crystal; space group; functional; calculated fundamental band gap from G₀W₀ [eV]; measured
dicalcium diphosphate; #15; G0W0 from r2SCAN; 8.77; Ca2P2O7 (phase not stated): optical gap 8.3 eV
barium carbodiimide; #140; G0W0 from r2SCAN; 4.68; -
BaMoS4; #88; G0W0 from r2SCAN; 2.08; -
InO(NO3); #39; G0W0 from r2SCAN; 4.46; -
KB5C; P4mm; G0W0 from r2SCAN; 2.06; -
BiZnHf2Ti3NbO16; P-1; G0W0 from r2SCAN; 2.94; -
PbSn3O8; #65; G0W0 from r2SCAN; 2.24; -
LuBiS3; #12; G0W0 from r2SCAN; 2.61; -